Computed values

Task: estimate the ωB97M-V/SMD//B3LYP-D4 result for aqueous-phase Ge–O hydrolysis of Ge(OH)3-OSiH3, a cluster mimicking the oxide on SiGe, with H3O⁺ as the acid (with 2 extra explicit water molecules and 1 M etchant, via an associative route) (remark: this method missed its lab check; probably too high, as the hydronium must stay beside the bond).
Answer: electronic energy of the product complex relative to the separated reactants -26.9 kJ/mol

Task: estimate the ωB97M-V/SMD//B3LYP-D4 result for the first transition state in the aqueous cleavage of the Si-Si bond of SiH-Si at a corner of a ten-atom cage cut from silicon and capped with H, as on a (111) face (a cluster model of silicon) by OH⁻ (3 further explicit waters, etchant at 1 mol/L, associative path; at this point: Si-O forms).
Answer: Si-Si Wiberg bond order (bond to the leaving group) 0.99, intrinsic atomic orbital charge on the central Si 0.16 e, intrinsic atomic orbital charge on the leaving Si 0.24 e and Si-O Wiberg bond order (forming bond) 0.11

Task: estimate the RPBE result for In diffusion along the symmetric tilt grain boundary of hcp Ru with boundary plane (11-21) and tilt axis [1-100] (remark: the same calculation in r2SCAN missed its lab check).
Answer: activation energy including any defect formation (along [1-100]) 2.97 eV, activation energy including any defect formation (along [11-2-6]) 2.99 eV, activation energy in the easiest direction minus the bulk's -1.46 eV and activation energy in the easiest direction minus the bulk's, plus the segregation energy -1.97 eV

Q: What does r2SCAN+rVV10 give for planar-constrained hexagonal h-AlN with 16.7% of the cations replaced by Ca and 16.7% by Ti (epitaxial constraint: wurtzite-phase (0001), biaxial strain -1%, single quasirandom configuration, Al32Ca8Ti8N48) (remark: not checked against measurements)?
A: The energy relative to the wurtzite film is 403.9 meV per formula unit.

Q: What does HSE06 on r2SCAN geometries give for a Ga atom (bonded to 4 O; 3.24 Å from the defect) at interstitial H (charge +1; as a hydroxyl; nearest metals In at 2.7 Å, In at 2.8 Å, Zn at 2.8 Å, Zn at 2.8 Å and Ga at 3.1 Å) in a-In–Ga–Zn–O with cation ratio In:Ga:Zn = 2:1:3 (remark: such values missed their lab check; a learned potential made the glass; includes a lasting rearrangement of the glass)?
A: The quadrupole coupling C_Q of ⁷¹Ga is -16.9 MHz.

Q: What does PBEsol on r2SCAN geometries give for an added germanium atom in amorphous SiOₓ at x = 1.5 (for q = 0, averaged over cells with only the lowest-energy site of each counted) (remark: not checked against measurements; the glass is a bond-switching model)?
A: The solution energy (against bulk Ge) is 1.86 eV and the solution energy (against a free Ge atom) is -2.29 eV.

Task: estimate the rev-vdW-DF2 result for the elementary step Si2H6* → SiH3SiH2* + H* on NiSi(111) (Ni/Si termination, Cl precoverage 6.9 nm⁻²) (surface cell area 1.16 nm²) (remark: the surface itself rearranges).
Answer: Si-H distance in the transition state (breaking bond) 1.93 Å, magnitude of the transition state's imaginary frequency (rigid slab) 289 cm-1, net Bader charge on the adsorbate in the transition state -0.02 e and zero-point correction to the forward barrier -0.08 eV

Q: What does r2SCAN on r2SCAN+rVV10 geometries give for manganese-doped 2H-WSe2 (P63/mmc) at a doping level of 6.7×10²⁰ atoms/cm³ (4.17% W-site substitution) (layered bulk, q = 0 dopants in a periodic supercell, cell fixed at the host r2SCAN+rVV10 lattice, dopant site mm2, spin-orbit coupling not included) (remark: not checked against measurements; another form is close in energy, and other methods may prefer it)?
A: The energy of the conduction valley at 0.25 of the way from K to H relative to the band edge (undoped host) is 0.255 eV, the change on doping in the energy of the conduction valley at 0.25 of the way from K to H relative to the band edge is -0.031 eV and the depth of the valence valley at K below the valence band edge (undoped host) is 0.224 eV.

Task: estimate the r2SCAN+rVV10 result for a free-standing (001) film of 6 cation layers cut from monoclinic (P21/c) HfO2 (2×1 cell, bare, doped with 1 Nb for Hf and 1 N for O per 53 Å² cell, dopants in the outermost cation layer) (remark: not checked against measurements).
Answer: shortest distance from Nb to N 1.90 Å and mean change in the bond vectors far from the dopants 0.02 Å

Task: estimate the HSE06 ΔSCF result for an O atom (bonded to 3 Hf at 2.01 to 2.09 Å; 2.4 Å from the defect's centre; 3.3 Å into the monoclinic HfO2 from the interface) at an O vacancy (charge 0; 2.5 Å into the monoclinic HfO2 from the interface) in a stack of m-HfO2(001) on a-SiO2 (remark: atoms' shifts narrowly missed their lab check; one small model of the interface).
Answer: core-level O 1s binding-energy shift (relative to the same atom without the defect) 0.03 eV

Q: What does HSE06 give for substitutional Ce on the Si site (Ce_Si) in tetragonal ZrSiO4 (zirconium silicate) (I41/amd, No. 141)?
A: The distance from the Ce atom to its nearest neighbour, O (charge -2) is 2.12 Å, the displacement of the Ce atom from the lattice site (charge -2) is 0.86 Å, the distance from the Ce atom to its nearest neighbour, O (charge -3) is 2.13 Å and the displacement of the Ce atom from the lattice site (charge -3) is 1.01 Å.

Task: estimate the one-shot HSE06 on r2SCAN+rVV10 orbitals and geometries result for a freestanding (110)-oriented rutile TiO2 (P42/mnm) film 6 cation layers thick (p(2×1), clean surfaces, 1 substitutional Ba at Ti sites with 1 O vacancy per 38 Å² cell, dopants in the surface cation layer) (remark: not checked against measurements; one-shot gaps come out too wide in this compound; the k-mesh can miss a band edge).
Answer: electron affinity (face near the dopants) 3.24 eV, electron affinity (far face) 4.52 eV and calculated band gap (counting any surface states) 3.82 eV

Q: What does rev-vdW-DF2 give for the band of the O-H stretch of hydrogen-bonded OH bonded to Hf and Si (one mode per cell) at the reacting site after the step O-H* + HfBr4 → O-HfBr3* + HBr on alpha-cristobalite SiO2 (101) surface carrying 4.9 × 10¹⁴ single silanols/cm² (cell area 1.6 nm²) (remark: not checked against measurements; the product may have lower forms)?
A: The infrared intensity (per cell, field normal to the surface) is 0.7 km/mol.

Task: estimate the DD-PBE0 on HSE06 geometries result for substitutional Tc on the Si site (Tc_Si) in beta-silicon nitride (charge +2, spin 1/2, about Cs symmetry, nucleus: Tc with 4 N at 1.82 to 1.85 Å, part of the defect and with the most spin) (remark: transition-metal guests' couplings missed their lab check; the orbital term is left out, and may be large).
Answer: isotropic ⁹⁹Tc hyperfine coupling a -268 MHz and axial ⁹⁹Tc hyperfine coupling b (A∥ = a + 2b) 107 MHz

Q: What does harmonic transition-state theory on rev-vdW-DF2 give for the elementary step Hf(NH3)Cl* → Hf(NH3)* + Cl* at the Hf/N-terminated (100) surface of HfN (remark: this method missed its lab check on barriers; a lower minimum than the products' lies just after the saddle)?
A: The log10 of the backward rate constant in s⁻¹ (300 °C, per site at unit coverages) is 11.4.

Task: estimate the RPBE//rev-vdW-DF2 result for the reaction MoO2Cl2* → MoOCl2* + O* on Mo(321) precovered with 7.2 CO per nm² (1.11 nm² cell) (remark: the layer rearranges into a higher form than its reference, and a lower one may exist).
Answer: energy of the transition state relative to the gas-phase reactant -2.04 eV and energy of the transition state less that on the clean surface, both relative to the gas 1.81 eV

Q: What does RPBE//rev-vdW-DF2 give for WOCl3(ads) on Si-terminated t-WSi2(112) with preadsorbed Si (14.5 nm⁻²) (surface cell area 1.24 nm²) (remark: the same calculation in rev-vdW-DF2 missed its lab check on clean surfaces; the surface itself rearranges; the layer rearranges into a lower form than its reference; the search may have missed a lower arrangement of the layer)?
A: The adsorption energy (negative if bound) is -1.18 eV.

Task: estimate the PBEsol on r2SCAN geometries result for substitutional Re on the Ta site (Re_Ta) in tetragonal N5Ta4 (I4/m, No. 87) (element-rich limits at μi = μi(pure element) or where a vacancy formation energy reaches zero, other compounds neglected) (remark: not checked against measurements).
Answer: solution energy (Ta-rich, Re from bulk Re) 3.41 eV and solution energy (N-rich, Re from bulk Re) 0.57 eV

Q: What does RPBE on rescaled r2SCAN geometries give for an extra H atom in amorphous Cu60Zr40 (in one cell, at the highest saddle of the easiest endless path, with nearby atoms Cu 1.70, Zr 2.01, Zr 2.06 Å away, without zero-point energy) (remark: the same calculation in r2SCAN missed its lab check on diffusion barriers; for H in metallic glasses such barriers are mostly above the measured ones; a learned potential made the glass)?
A: The activation energy of permeation (per atom, from H2 gas) is 0.00 eV and the activation energy of diffusion is 0.65 eV.

Task: estimate the r²SCAN result for interstitial O near the interface of SiO2 on 4H-SiC(11-20) (7.4 Å into the 4H-SiC from interface 2, bonded to 1 C + 1 Si at charge 0, bonded to 4 Si at charge -2) (remark: one site in one model; a metastable level in HSE06; the same calculation in HSE06 missed its lab check).
Answer: transition level above valence band of 4H-SiC (-1/-2) 1.26 eV

Task: estimate the LAK on r2SCAN geometries result for a Ga atom (bonded to 4 O; 3.84 Å from the defect) at an O vacancy (charge +2; the missing O was bonded to 1 In and 2 Ga; nearest metals Ga at 1.7 Å, Ga at 2.0 Å, In at 2.5 Å, Ga at 3.0 Å and Ga at 3.0 Å) in amorphous In-Ga oxide (In:Ga = 1:2) (remark: such values missed their lab check; a learned potential made the glass; the sign means little, as η is near 1).
Answer: quadrupole coupling C_Q of ⁷¹Ga 17.6 MHz

Q: What does PBEsol (partly with r2SCAN force constants) + T-matrix and Boltzmann transport give for substitutional Zr on the Al site (Zr_Al) in cubic AlSb (aluminum antimonide) (F-43m, No. 216) (defect charge +1, concentration 1e20 cm⁻³, carrier-phonon scattering not included) (remark: the same calculation in r2SCAN missed its lab check on dopants that give free carriers; the defect's scattering is probably a little low)?
A: The mean phonon-defect scattering rate from the force-constant change alone (0.5 THz) is 0.36 ns⁻¹, the mean phonon-defect scattering rate from the force-constant change alone (1 THz) is 12 ns⁻¹, the mean phonon-defect scattering rate from the force-constant change alone (1.5 THz) is 140 ns⁻¹, the mean phonon-defect scattering rate from the force-constant change alone (2 THz) is 68 ns⁻¹ and the mean phonon-defect scattering rate from the force-constant change alone (3 THz) is 16 ns⁻¹.

Q: What does r2SCAN+rVV10 give for free-standing wz-AlN(11-20) (bulk space group P6_3mc, thickness of 10 cation layers) (4 H2O(ads) per side per cell, cell area 27 Å²) (remark: not checked against measurements)?
A: The mean bond length of NH2 bound to 2 cations (at the surface) is 1.91 Å, the mean Bader charge of NH2 bound to 2 cations (at the surface) is -0.81 e, the mean Bader charge of NH3 bound to no cations (at the surface) is 0.04 e, the mean bond length of O bound to 2 cations (at the surface) is 1.73 Å and the mean Bader charge of O bound to 2 cations (at the surface) is -1.63 e.

Task: estimate the r²SCAN result for an O atom (bonded to 3 In; 3.08 Å from the defect) at interstitial H (charge -1; as a hydroxyl; nearest metals Ga at 2.4 Å, In at 2.5 Å, In at 2.8 Å, In at 3.0 Å and In at 3.6 Å) in amorphous In-Ga-Zn oxide (In:Ga:Zn = 3:2:1) (remark: not checked against measurements; a learned potential made the glass; it may ionize in a larger cell; metals trap two of the electrons, and in HSE06 such forms are almost never as stable as charge +1; without the cell's charged background, about 0.2 eV higher per unit of positive charge; with the core hole its sign may differ).
Answer: initial-state O 1s binding-energy shift (relative to its element's mean in the defect-free film) 0.06 eV and initial-state O 1s binding-energy shift (relative to the same atom without the defect) 0.01 eV